Task: estimate the DFT (r2SCAN) result for a (011) slab of TaW$_{2}$Co$_{2}$NiB$_{3}$ (P2$_{1}$/c) (without spin polarization).
Answer: E$_{surf}$ 3.63 J/m²

Task: estimate the an optimally tuned hybrid with spin-orbit coupling result for Ba$_{6}$Cd$_{2}$As$_{2}$S$_{5}$ (R$\bar{3}$m).
Answer: computed band gap E$_{g}$ 1.63 eV

Q: What does hybrid DFT (HSE06) give for rorisite (CaClF) (P4/nmm)?
A: The computed E$_{g}$ (direct) is 7.29 eV.

Q: What does DFT (r2SCAN) give for W$_{2}$CoIr$_{3}$ (P2$_{1}$/m)?
A: The ΔH$_{f}$ is -0.24 eV per atom.

Q: What does DFT (r2SCAN) give for BaSr$_{2}$Cu$_{2}$Sc$_{2}$O$_{5}$Te$_{2}$ (I4/mmm)?
A: The ΔH$_{f}$ is -2.57 eV per atom.

Task: estimate the r2SCANh result for KGe$_{2}$N$_{3}$ (Cmc2$_{1}$).
Answer: computed band gap E$_{g}$ 3.16 eV

Task: estimate the r2SCAN+rVV10 result for a (001) slab of CuIn$_{4}$SbF$_{20}$ (P$\bar{1}$) (against: GaN).
Answer: ionisation potential from a semi-local functional 11.22 eV and electron affinity E$_{ea}$ calculated with a semilocal XC functional 10.04 eV

Q: What does hybrid DFT (HSE06) give for Lu$_{2}$Ac$_{3}$Al$_{3}$O$_{12}$ (Ia$\bar{3}$d)?
A: The computed band gap E$_{g}$ is 4.77 eV.

Q: What does hybrid DFT (HSE06) give for NiMnO$_{3}$ (C2/m)?
A: The cell volume per atom is 10.3 Å³/atom.

Task: estimate the DFT (r2SCAN) result for Hf$_{2}$Ni$_{3}$Pd$_{3}$ (P3m1).
Answer: incompressibility 197 GPa

Q: What does DFT (r2SCAN) give for a (01$\bar{1}$2) slab of rhombohedral CaUO$_{4}$?
A: The ionisation energy is 6.80 eV.

Q: What does DFT (r2SCAN) give for Ni$_{2}$RhAu$_{2}$Zn$_{3}$Al (I4mm)?
A: The ΔH$_{f}$ is -0.40 eV per atom.

Q: What does DFT (r2SCAN) give for YOsIr (Imma)?
A: The shear modulus μ is 70 GPa and the tensile modulus is 190 GPa.

Q: What does DFT (r2SCAN) give for ThSiPO$_{2}$N$_{3}$ (P2$_{1}$/c)?
A: The calculated density is 6.17 g/cc, the E$_{hull}$ (compound itself excluded from the hull) is 1 meV per atom and the cohesive energy per atom is 6.35 eV per atom.

Q: What does the single-layer tool (HSE06, on r2SCAN+rVV10's structure) give for PbBiCuO$_{2}$Te (P4/nmm) (orbitals: Bi Cu O Pb Te)?
A: The HSE06 band gap of the free-standing monolayer is 0.79 eV.

Q: What does hybrid DFT (HSE06) give for ScInO$_{3}$ (R3c)?
A: The computed E$_{g}$ (direct) is 4.49 eV, the computed band gap in the presence of spin-orbit coupling is 4.48 eV, the calculated density is 5.67 g/cc and the E$_{hull}$ (compound itself excluded from the hull) is 49 meV per atom.

Task: estimate the r2SCAN+rVV10 result for MgHg$_{2}$ZnS$_{4}$ (I$\bar{4}$2m) (face: (0 0 1)).
Answer: mean surface energy of the equilibrium morphology 0.50 J/m², fractional area of the dominant set of symmetry-equivalent faces on the Wulff polyhedron 47 %, particle flatness (Wulff model) 1.34, elongation of the Wulff polyhedron 1, sphericity of the Wulff shape 0.90 and formation energy E$_{f}$ of 5 nm NPs -0.644 eV per atom

Task: estimate the r2SCAN+U result for Mn2ScSbO6 (P1).
Answer: cell volume per atom 12.2 Å³/atom

Task: estimate the r2SCANh result for BiTa$_{7}$V$_{7}$ReO$_{40}$ (Cm).
Answer: computed band gap E$_{g}$ 3.33 eV

Task: estimate the DFT (r2SCAN) result for a (112) slab of ordered Mg$_{0.5}$Cd$_{0.5}$S (P$\bar{4}$m2).
Answer: E$_{surf}$ 0.57 J/m²

Q: What does DFT (r2SCAN) give for beta-RbNdMo$_{2}$O$_{8}$?
A: The incompressibility is 32 GPa.

Q: What does DFT (r2SCAN) give for AgZn3AlTeS4 (P1)?
A: The magnetic moment is 0.00 μB/atom.

Task: estimate the r2SCAN+U result for a (100) slab of NiTi$_{11}$O$_{24}$ (Immm) (on: anion).
Answer: anion-site adsorption energy of CH$_{3}$ -1.75 eV

Q: What does r2SCAN, of the electrons alone, at long wavelengths give for BaTa$_{2}$O$_{6}$ (P6$_{3}$/mcm)?
A: The n$_{max}$ − n$_{min}$ is 0.235 and the refractive index (RI) is 1.925.

In the lab, Ag0.5In0.5ZnS2 (alloy) shows an optical gap of 1.95 eV (solid solution of ZnS and AgInS2).
Q: What does hybrid DFT (HSE06) give for AgZn$_{2}$InS$_{4}$ (I$\bar{4}$2m)?
A: The computed band gap E$_{g}$ is 2.18 eV.

Q: What does DFT (r2SCAN) give for CsBe2ScAl6V2O18 (R-3m)?
A: The cell volume per atom is 11.5 Å³/atom.

Task: estimate the DFT (r2SCAN) result for a (001) slab of Sc$_{2}$BiAs (P4/nmm).
Answer: E$_{surf}$ 0.33 J/m²

Task: estimate the DFT (r2SCAN) result for GdSc3S6 (P21/m).
Answer: incompressibility 82 GPa

Q: What does DFT (r2SCAN) give for Hf$_{7}$Al$_{3}$B$_{20}$ (P6/mmm)?
A: The ΔH$_{f}$ is -0.71 eV per atom.

Measurements on YScO3 (Pnma) find a density of 4.931 g/cm³ (perovskite, from unit-cell volume).
Q: What does DFT (r2SCAN) give for YScO3 (Pnma)?
A: The calculated density is 4.93 g/cc, the E$_{hull}$ (compound itself excluded from the hull) is 15 meV per atom and the cohesive energy per atom is 7.19 eV per atom.

Task: estimate the hybrid DFT (HSE06) result for Be$_{3}$Po$_{2}$Te (Cmc2$_{1}$).
Answer: cell volume per atom 24.0 Å³/atom

Q: What does r2SCAN+rVV10 give for InTeS (P2$_{1}$/c)?
A: The elongation of the Wulff polyhedron is 1.22, the particle flatness (Wulff model) is 1.06, the fractional area of the dominant set of symmetry-equivalent faces on the Wulff polyhedron is 34 %, the mean surface energy of the equilibrium morphology is 0.36 J/m², the formation energy E$_{f}$ of 5 nm NPs is -0.413 eV per atom and the sphericity of the Wulff shape is 0.91.